Compound  System  Theory  Remark  Bader atomic charge of the C atom taking part in the reaction, at the transition state [e]  Bader atomic charge of the H atom taking part in the reaction, at the transition state [e]
bare Ru(0001)  reaction HfCp(NMe2)3 → C11H22HfN3* + H* (by C-H scission; HfCp(NMe2)3 = (cyclopentadienyl)tris(dimethylamido)hafnium) at a full inhibitor layer of butyl(dimethylamino)dimethylsilane (bound by SiMe2(nBu)(NMe2) → SiC8H20N* + ½ H2; 1.9 per nm²), less one molecule per cell,, 1.57 nm² cell  r2SCAN+rVV10  an unconfirmed saddle; the inhibitors move aside, over an unknown barrier  -0.31  -0.01